DFT results

Compound, Symmetry, System, Functional, E_f [eV]
InScN2, "P4/mmm, No. 123", "neutral vacancy on the scandium sublattice, 32-atom cell, from the pure elements", PET-OMat-S (machine-learned potential), 8.2
Pb4C3Ge, "P-4m2, No. 115", "neutral carbon antisite on the lead site (next to 2 C), 32-atom cell, from the pure elements", PBEsol, -1.4
ZnMgO2, "R-3m, No. 166", "neutral vacancy on the zinc sublattice, 52-atom cell, from the pure elements", SevenNet-0 (machine-learned potential), 2.8
GaInCu2O4, "P-3m1, No. 164", "neutral vacancy on the indium sublattice, 32-atom cell, from the pure elements", PBEsol, 5.6